PBE gives VC<sub>2</sub> (P6/mmm) (at the lattice parameters of VB<sub>2</sub>) a ⟨d<sub>NN</sub>⟩ of 1.922 Å and a mean bond length between the C site and its 3 nearest neighbours of 1.731 Å.

rev-vdW-DF2 gives tolbachite (CuCl<sub>2</sub>) (+3% shear deformation between [100] and [010]) a ⟨d<sub>NN</sub>⟩ of 2.284 Å, a minimum first-shell distance around Cu of 2.284 Å and a maximum first-shell Cu–neighbour separation r<sub>max</sub> of 2.290 Å.

PBEsol gives Zr<sub>2</sub>SrPbO<sub>6</sub> (R3m) (at the lattice parameters of PbCaZr<sub>2</sub>O<sub>6</sub>) a ⟨d<sub>NN</sub>⟩ of 2.129 Å and a mean bond length between the Sr site and its 3 nearest neighbours of 2.603 Å.

PBEsol gives Ga2AsP (Cm) (+2% uniaxial strain along [001], other dimensions held) a ⟨d<sub>NN</sub>⟩ of 2.387 Å, a minimum first-shell distance around P of 2.354 Å and a maximum first-shell P–neighbour separation r<sub>max</sub> of 2.404 Å.

PBEsol predicts that AlRu<sub>2</sub>Ti (P4/mmm) (uniaxial [001] strain of +3%, laterally clamped) has a ⟨d<sub>NN</sub>⟩ of 2.633 Å, a minimum first-shell distance around Ti of 2.638 Å and a maximum first-shell Ti–neighbour separation r<sub>max</sub> of 2.638 Å.

PBEsol gives a sheet of VWTe4 (on the lattice of TaWTe4) a ⟨d<sub>NN</sub>⟩ of 2.688 Å, a thickness t measured between outermost atomic centres of 3.577 Å and a mean bond length between the V site and its 6 nearest neighbours of 2.684 Å.

PBEsol gives GaAgK<sub>2</sub>F<sub>6</sub> (Fm-3m) (remark: doubtful) a ⟨d<sub>NN</sub>⟩ of 2.171 Å and a mean bond length between the Ga site and its 6 nearest neighbours of 1.903 Å.

PBE predicts that Ba<sub>2</sub>PNbO<sub>6</sub> (P4/mmm) (at the lattice parameters of Ba<sub>2</sub>AsNbO<sub>6</sub>) has a ⟨d<sub>NN</sub>⟩ of 2.199 Å and a mean bond length between the P site and its 6 nearest neighbours of 2.133 Å.

PBE gives PdCo<sub>2</sub>Fe (P4mm) ((110) plane strained biaxially by +3.6%, remaining dimensions unchanged) a ⟨d<sub>NN</sub>⟩ of 2.539 Å, a minimum first-shell distance around Fe of 2.572 Å and a maximum first-shell Fe–neighbour separation r<sub>max</sub> of 2.787 Å.

PBEsol gives an atomically thin sheet of TaTiS<sub>2</sub>Te<sub>2</sub> a ⟨d<sub>NN</sub>⟩ of 2.537 Å, a thickness t measured between outermost atomic centres of 3.787 Å, a lattice parameter a of 3.446 Å, a cell parameter along the b axis of 6.048 Å and a mean bond length between the Ti site and its 6 nearest neighbours of 2.639 Å.

r²SCAN predicts that an atomically thin sheet of Bi<sub>4</sub>CdSnTe<sub>8</sub> has a ⟨d<sub>NN</sub>⟩ of 3.016 Å, a thickness t measured between outermost atomic centres of 11.49 Å, a lattice parameter a of 4.438 Å, a cell parameter along the b axis of 7.659 Å and a mean bond length between the Cd site and its 3 nearest neighbours of 2.761 Å.

PBE+D3(BJ) predicts that Mo<sub>3</sub>WSe<sub>8</sub> (P-6m2) (uniaxial [1-100] strain of +1%, laterally clamped) has a ⟨d<sub>NN</sub>⟩ of 2.530 Å, a minimum first-shell distance around W of 2.535 Å and a maximum first-shell W–neighbour separation r<sub>max</sub> of 2.541 Å.

PBE gives Co<sub>6</sub>Nb<sub>7</sub> μ phase ((0001) plane strained biaxially by +4.5%, remaining dimensions unchanged) a ⟨d<sub>NN</sub>⟩ of 2.606 Å, a minimum first-shell distance around Co of 2.527 Å and a maximum first-shell Co–neighbour separation r<sub>max</sub> of 3.130 Å.

PBE gives PbGe<sub>7</sub> (P3m1) (uniaxial [1-100] strain of +3.6%, laterally clamped) a ⟨d<sub>NN</sub>⟩ of 2.554 Å, a minimum first-shell distance around Pb of 2.708 Å and a maximum first-shell Pb–neighbour separation r<sub>max</sub> of 2.784 Å.

rev-vdW-DF2 gives WSeTe (P-6m2) (at the lattice parameters of TiSeTe) a ⟨d<sub>NN</sub>⟩ of 2.677 Å and a mean bond length between the W site and its 6 nearest neighbours of 2.677 Å.

PBE+D3(BJ) gives TiPBr (P3m1) (-1.5% biaxial strain in the (0001) plane, other dimensions held) a ⟨d<sub>NN</sub>⟩ of 2.471 Å, a minimum first-shell distance around Ti of 2.373 Å and a maximum first-shell Ti–neighbour separation r<sub>max</sub> of 2.667 Å.

PBEsol predicts that Ge<sub>5</sub>SiN<sub>8</sub> (F-43m) ((001) plane strained biaxially by -3%, remaining dimensions unchanged) has a ⟨d<sub>NN</sub>⟩ of 1.841 Å, a minimum first-shell distance around N of 1.774 Å and a maximum first-shell N–neighbour separation r<sub>max</sub> of 1.999 Å.

PBEsol predicts that NaCl-type NaI ((111) plane strained biaxially by +1%, remaining dimensions unchanged) has a ⟨d<sub>NN</sub>⟩ of 3.224 Å, a minimum first-shell distance around I of 3.224 Å and a maximum first-shell I–neighbour separation r<sub>max</sub> of 3.224 Å.

PBE predicts that AlPb2NbO6 (Pmm2) (on the lattice of ScPb2NbO6) has a ⟨d<sub>NN</sub>⟩ of 2.017 Å and a mean bond length between the Al site and its 5 nearest neighbours of 2.003 Å.

PBEsol gives V<sub>3</sub>MnLi<sub>2</sub>O<sub>8</sub> (R3m) (at the lattice parameters of Li<sub>2</sub>MnNb<sub>3</sub>O<sub>8</sub>) a ⟨d<sub>NN</sub>⟩ of 1.985 Å and a mean bond length between the V site and its 6 nearest neighbours of 1.990 Å.

PBE gives W<sub>3</sub>GeSi<sub>5</sub> (Imm2) (+2.25% shear deformation between [100] and [001]) a ⟨d<sub>NN</sub>⟩ of 2.600 Å, a minimum first-shell distance around Ge of 2.652 Å and a maximum first-shell Ge–neighbour separation r<sub>max</sub> of 2.714 Å.

LDA gives Al<sub>2</sub>S<sub>3</sub> (R-3) (at the lattice parameters of Cr<sub>2</sub>S<sub>3</sub>) a ⟨d<sub>NN</sub>⟩ of 2.278 Å and a mean bond length between the Al site and its 6 nearest neighbours of 2.314 Å.

PBE gives hexagonal perovskite MgCsCl<sub>3</sub> ((0001) plane strained biaxially by -3.6%, remaining dimensions unchanged) a ⟨d<sub>NN</sub>⟩ of 2.725 Å, a minimum first-shell distance around Cs of 3.591 Å and a maximum first-shell Cs–neighbour separation r<sub>max</sub> of 3.816 Å.

PBEsol predicts that Ag4In (P-6m2) (+3.6% biaxial strain in the (0001) plane, other dimensions held) has a ⟨d<sub>NN</sub>⟩ of 2.913 Å, a minimum first-shell distance around Ag of 2.875 Å and a maximum first-shell Ag–neighbour separation r<sub>max</sub> of 3.095 Å.

PBE predicts that Ni<sub>2</sub>PdPtFe<sub>2</sub> (P2/m) (+0.75% shear deformation between [001] and [010]) has a ⟨d<sub>NN</sub>⟩ of 2.524 Å, a minimum first-shell distance around Pt of 2.664 Å and a maximum first-shell Pt–neighbour separation r<sub>max</sub> of 2.681 Å.

LDA predicts that PbBi2SnO6 (R3) (+2% biaxial strain in the (10-10) plane, other dimensions held) has a ⟨d<sub>NN</sub>⟩ of 2.172 Å, a minimum first-shell distance around Sn of 2.069 Å and a maximum first-shell Sn–neighbour separation r<sub>max</sub> of 2.152 Å.

PBE gives MoWN<sub>2</sub> (Pmm2) (uniaxial [001] strain of -1.5%, laterally clamped) a ⟨d<sub>NN</sub>⟩ of 2.170 Å, a minimum first-shell distance around W of 2.150 Å and a maximum first-shell W–neighbour separation r<sub>max</sub> of 2.193 Å.

PBEsol predicts that Co<sub>8</sub>NbTaTi<sub>2</sub> (R3m) (uniaxial [11-20] strain of +4.5%, laterally clamped) has a ⟨d<sub>NN</sub>⟩ of 2.445 Å, a minimum first-shell distance around Co of 2.324 Å and a maximum first-shell Co–neighbour separation r<sub>max</sub> of 2.915 Å.

PBE predicts that willemite-II Si<sub>3</sub>N<sub>4</sub> (I-43d) (+1.12% shear deformation between [001] and [110]) has a ⟨d<sub>NN</sub>⟩ of 1.754 Å, a minimum first-shell distance around N of 1.752 Å and a maximum first-shell N–neighbour separation r<sub>max</sub> of 1.760 Å.

PBE predicts that NiSi (P213) (on the lattice of IrSi) has a ⟨d<sub>NN</sub>⟩ of 2.357 Å and a mean bond length between the Ni site and its 13 nearest neighbours of 2.730 Å.

PBEsol predicts that InPdLi<sub>2</sub> (F-43m) (at the lattice parameters of Li<sub>2</sub>PdAl) has a ⟨d<sub>NN</sub>⟩ of 2.613 Å and a mean bond length between the In site and its 8 nearest neighbours of 2.613 Å.

PBEsol predicts that mullite-type Al<sub>4</sub>Bi<sub>2</sub>O<sub>9</sub> (+4.5% shear deformation between [001] and [010]) has a ⟨d<sub>NN</sub>⟩ of 1.855 Å, a minimum first-shell distance around O of 1.747 Å and a maximum first-shell O–neighbour separation r<sub>max</sub> of 2.168 Å.